First-principles data

Ag5Pd4(001) slab [I4/mmm], 4.0 Å film by EAM (force field) → surface energy per unit area 1.25 J/m2
Ba2GeNAs [P21/m], (010) surface, 8.4 Å film by LDA (remark: doubtful: it includes the strain energy of another functional's geometry) → surface energy per unit area 0.63 J/m2
MoW2TaP4(11-20) slab [P-6m2], 8.1 Å film by SevenNet-l3i5 (machine-learned potential) → surface energy per unit area 2.06 J/m2
NpO2(110) slab [Fm-3m], 7.5 Å film by HSE06 (remark: doubtful: it includes the strain energy of another functional's geometry) → surface energy per unit area 1.26 J/m2
Li2TeS3(001) slab [P2_1/c], 7.7 Å film by rMS-RPBEl (remark: doubtful: it includes the strain energy of another functional's geometry) → surface energy per unit area 0.07 J/m2
AlIn2N3(11-20) slab [P-3m1], 6.3 Å film by LDA (remark: doubtful: it includes the strain energy of another functional's geometry) → surface energy per unit area 1.73 J/m2
SnSc4C2Se(11-20) slab [P-6m2], 3.4 Å film by PBEsol → surface energy per unit area 1.26 J/m2
Al4Ni2CoIr(100) slab [I4mm], 4.0 Å film by HSE06 (remark: doubtful: it includes the strain energy of another functional's geometry) → surface energy per unit area 2.09 J/m2
Pd2Sc2Ge3(110) slab [Cmcm], 7.8 Å film by PBEsol → surface energy per unit area 1.48 J/m2
RhIr2Cr(100) slab [I-4m2], 3.8 Å film by r2SCAN (remark: doubtful) → surface energy per unit area 2.62 J/m2
AlZn2PdY4(10-10) slab [R-3m], 5.7 Å film by r2SCAN+SOC (remark: doubtful: it includes the strain energy of another functional's geometry) → surface energy per unit area 1.25 J/m2
Pt2Ta(001) slab [I4/mmm], 8.4 Å film by HSE06 (remark: doubtful: it includes the strain energy of another functional's geometry) → surface energy per unit area 2.59 J/m2